BaTaNiS3 [P21/m] by r2SCAN -> computed Eg^dir (with SOC) 0.30 eV